NiPbTeO6 in P312 | r2SCAN | density: 6.822 g/cm³ | mean distance to the nearest neighbour: 1.957 Å | lattice constant a: 5.036 Å | lattice constant c: 5.424 Å | mean distance from the Ni site to its 6 nearest neighbours: 1.881 Å
SnHgCu₂Se₂S₂ in Fmm2, -1.6% biaxial strain in the (001) plane | r2SCAN | longest distance from Cu to its first shell of neighbours: 2.426 Å | strain normal to the (001) plane: 2.121 %
Ni₁₄CoMn in Amm2, -2.4% uniaxial strain along [010] | PET-OMat-S (machine-learned potential) | energy relative to the unstrained cell: 5.505 meV/atom | uniaxial stress, positive in tension: -7.002 GPa
ZnMn₃SeTe₃ in P3m1, on the lattice of Cd3ZnSeTe3 | MS2 | net moment: 1.88 μB per atom
SrCa3Ru2Ga2 in Cm, +3.38% shear strain between [010] and [100] | PBEsol | computed band gap: 0.00 eV
CuMnGaS3 in P1, spins 90° spiral | HSE06 | computed band gap: 1.77 eV
MoTi₃N₄ in R3̄m, +1% biaxial strain in the (0001) plane | LDA | density of states within about 0.2 eV of the Fermi level: 0.483 states/eV per atom
Ti3CrCN in Amm2, spins 120° spiral | LDA | net moment: 0.00 μB per atom
A15 Mo3Ge in Pm-3n, at 1.5 GPa | PBEsol | volume: 14.7 Å³ per atom
Ru₇Nb in Fm3̄m | r2SCAN (remark: doubtful) | density of states within about 0.2 eV of the Fermi level: 0.917 states/eV per atom
PbRuO3 in P21/m, at 8 GPa | HSE06+D3 (remark: doubtful) | mean electron mass: 0.99 electron masses
NiMn₄Ta₅ in P4/mmm, at 16 GPa | r2SCAN | volume: 13.4 Å³ per atom
ZrZnPbAl in Pmmm | LDA | volume: 18.6 Å³ per atom
AgCa₂LiCl₆ in R3, +1% biaxial strain in the (0001) plane | PET-MAD-S 1.6 (machine-learned potential) | energy relative to the unstrained cell: 0.729 meV/atom | mean in-plane stress, positive in tension: 0.447 GPa
CoAgK₂Cl₆ in P3̄m1 | WC | hole mass (harmonic mean over directions): 2.669 m_e
Ti3Co4Ag in R-3m | PET-OMat-S (machine-learned potential) | lowest optical phonon at the zone centre (negative if imaginary): 112.6 cm⁻¹